First-principles data

Re_6 cluster supported on a WS₂ monolayer (lowest-energy isomer identified, without surface reaction) was studied in rev-vdW-DF2 (remark: the same calculation in r2SCAN+rVV10 missed its lab check), where its energy per atom relative to the bulk metal equals 3.15 eV and its binding energy per atom against free atoms (positive if bound) equals 4.93 eV.
the reaction HCl* → Cl* + H* on Si-terminated CoSi₂(111) precovered with 5.4 N per nm² (periodic surface cell of 1.12 square nanometres) was studied in harmonic transition-state theory on RPBE//rev-vdW-DF2 (remark: the surface itself rearranges; the layer rearranges into a lower form than its reference; counts from the reactant's rearranged layer; may include a further rebuilding of the surface; the layer is metastable), where its log10 of the backward rate constant in s⁻¹ (300 °C, per site at unit coverages) equals 4.0.
the reaction SiIOCH(CH₂N(CH₃)₂)(CH₃)* ⟶ SiOCH(CH₂N(CH₃)₂)(CH₃)* + I* on a NiSi(010) slab terminated by Ni and Si (cell axes ordered b < a < c) was studied in RPBE//rev-vdW-DF2 (remark: not checked against measurements), where its reaction energy (each species adsorbed separately) equals -0.34 eV.
Within HISS + transition-state theory with a kT/h prefactor, a Si dangling bond (backed by three C) near the interface of nitrided SiO2 on the polar faces of 4H-SiC (0.7 Å into the 4H-SiC from interface 1, the Si face, (0001), of 4H-SiC against nitrided SiO2, total charge +1, reaction: Si-H → bare Si + H on a nearby anion) (remark: one path at one site in one model; the same calculation in HSE06 missed its lab check) is found to have a log10 of the zero-point-corrected reverse rate per second (at 125 °C) of 0.5 and a log10 of the zero-point-corrected reverse rate per second (at 400 °C) of 5.8.
A hafnium-for-aluminum substitution adjacent to an aluminum vacancy (Hf_Al–V_Al) in theta-Al₂O₃ in C2/m, no. 12 (charge -1, spin 1/2, on the Al site with 4 O at a mean 1.77 Å and the Al site with 6 O at a mean 1.93 Å, about Cs symmetry, nucleus: Hf with 6 O at 1.98 to 2.17 Å, part of the defect, 6.58 Å from the atom with the most spin) was studied in PBEsol on HSE06 geometries (remark: the isotropic part lacks core polarization), where its isotropic ¹⁷⁷Hf hyperfine coupling a equals 0.03 MHz and its axial ¹⁷⁷Hf hyperfine coupling b (A∥ = a + 2b) equals 0.02 MHz.
Within HSE06, an antimony-for-indium substitution (Sb_In) in Al₃InP₄ in P4̄3m, no. 215 (chemically ordered alloy) (remark: a charge may not be stable; the host's gap may be too narrow) is found to have a transition level above valence band (0/-1) of 2.32 eV and a transition level below conduction band (0/-1) of 0.08 eV.
An N atom (bonded to 2 C) of intact adsorbed pyridine on clean diamond C(100)(2×1), symmetric-dimer reconstruction (surface coverage 0.99 nm⁻²) was studied in r2SCAN ΔSCF on r2SCAN+rVV10 geometries (remark: not checked against measurements; less sure, as electrons probably drifted into a level that the hole pulls down), where its core-level N 1s binding-energy shift (relative to N bonded to 2 C in gaseous pyridine) equals -0.81 eV and its final-state (screening) part of the N 1s shift (relative to N bonded to 2 C in gaseous pyridine) equals -1.57 eV.
Within r2SCAN+rVV10, initially bare GaN(10-10), after replacing 2 N by 3 O at 6.1 places per nm² (in-plane supercell area: 0.99 nm2) (remark: from a provisional projection) is found to have a mean O-Ga ICOHP (added O bonded to 3 Ga, with at least one of those over 0.6 Å above it) of -5.42 eV and a mean O-Ga bond order ICOBI (added O bonded to 3 Ga, with at least one of those over 0.6 Å above it) of 0.57.
the gas-phase O + Ga(CH₃)₃ abstraction product complex before dissociation into Ga(CH₂)(CH₃)₂ and OH (on the triplet surface) was studied in PW6B95-D3(BJ)//ωB97X-D3(BJ) (remark: not checked against measurements), where its enthalpy at 298 K relative to the separated reactants equals -158.4 kJ/mol.
The band of the symmetric Hf-N stretch of N bonded to two C and Hf (mixed with the rock of CH3 bonded to N; symmetric N-C stretch of CH3 bonded to N; one mode per cell) at the reacting site after the step Si-H* + Hf(NMe2)4 → Si-Hf(NMe2)3* + HNMe2 on Si0.5Ge0.5(100)-(2×1), with one H on each dimer atom (1.2 nm² cell) was studied in r2SCAN+rVV10 (remark: not checked against measurements; one random arrangement of the alloy; the product may have lower forms), where its infrared intensity (per cell, field normal to the surface) equals 2.8 km/mol.
AlH(CH₃)₂I* + Cu* → AlH(CH₃)I* + Cu(CH₃)* on θ-CuAl₂(101) with mixed Al/Cu termination was studied in rev-vdW-DF2 (remark: this method puts whole depositions too far uphill; a bond is so stretched that an adsorbate may be little more than its pieces), where its reaction energy (each species adsorbed separately) equals 0.27 eV.
the reaction CH3CH(CH3)OH* → CH3C(CH3)OH* + H* on Ru(0001) precovered with 2.5 acac per nm² (1.59 nm² cell, acac: acetylacetonate) was studied in RPBE//rev-vdW-DF2 (remark: the barrier may be too high, as the path starts above the reactants' lowest state), where its energy of the transition state relative to the gas-phase reactant equals 1.44 eV.